Simulation summary

Crystal, Symmetry, Method, Result
Tl3Nd2DyTe6, C2/m, r2SCAN+rVV10 shifted to the HSE06 gap, refractive index at 589 nm (along b) 3.57; refractive index at 589 nm (at 6° from a) 3.57; refractive index at 589 nm (nearly perpendicular to the ab plane) 3.59
CaAgPO4, Cmcm, r2SCAN shifted to the HSE06 gap, refractive index at 589 nm (along a) 1.76; refractive index at 589 nm (along b) 1.79; refractive index at 589 nm (along c) 1.78
Na2AuNpO6, C2/m, r2SCAN shifted to the HSE06 gap, refractive index at 589 nm (nearly perpendicular to the bc plane) 2.07; refractive index at 589 nm (at 3° from c) 2.56; refractive index at 589 nm (along b) 2.64
CuPtF6, Cc, r2SCAN shifted to the HSE06 gap, refractive index at 589 nm (at 6° from a) 1.83; refractive index at 589 nm (along b) 1.85; refractive index at 589 nm (nearly perpendicular to the ab plane) 1.89
KCuRe2O8, P-3, r2SCAN shifted to the HSE06 gap, refractive index at 589 nm (across c) 2.52; refractive index at 589 nm (along c) 2.24
TlPbSeI, R3m, r2SCAN+rVV10 shifted to the HSE06 gap, refractive index at 589 nm (across c) 3.43; refractive index at 589 nm (along c) 3.81
HgCdS2, Pnma, r2SCAN+rVV10 shifted to the HSE06 gap, refractive index at 589 nm (along a) 2.74; refractive index at 589 nm (along b) 2.94; refractive index at 589 nm (along c) 3.16
strontium iron tungstate (Sr2FeWO6), P-1, r2SCAN+U shifted to the HSE06 gap, refractive index at 589 nm (at 22° from b) 2.44; refractive index at 589 nm (at 12° from a) 2.52; refractive index at 589 nm (at 18° from c) 2.74
BaLa2RuO7, P21/c, r2SCAN shifted to the HSE06 gap, refractive index at 589 nm (at 46° from c) 2.39; refractive index at 589 nm (at 39° from b) 2.78; refractive index at 589 nm (at 47° from c) 3.22
MnCr2GeSe6, R3, r2SCAN shifted to the HSE06 gap, refractive index at 589 nm (across c) 3.90; refractive index at 589 nm (along c) 4.32
Na4HgAs2, R-3m, r2SCAN+rVV10 shifted to the HSE06 gap, refractive index at 589 nm (across c) 2.52; refractive index at 589 nm (along c) 4.03
zinc monoarsenide (ZnAs), Pbca, r2SCAN shifted to the HSE06 gap, refractive index at 589 nm (along a) 5.07; refractive index at 589 nm (along b) 4.71; refractive index at 589 nm (along c) 4.32